First-principles data

YIrSi3 [I4mm] by r²SCAN with spin–orbit coupling (remark: The undoped crystal's own electrons and holes change the coefficient by 10 μV/K or more up to 10²¹ per cm³ at 300 K, up to 10²¹ at 600 K and up to 10²¹ at 900 K, and the second set's often at heavier doping and lower temperature too. Those values hang on the overlap, and on giving electrons and holes the same relaxation time. HSE06 gives these bands no gap) => undoped Seebeck coefficient with scattering by density of states (300 K) 8 μV/K, undoped Seebeck coefficient with scattering by density of states (600 K) 11 μV/K, undoped Seebeck coefficient with scattering by density of states (900 K) 14 μV/K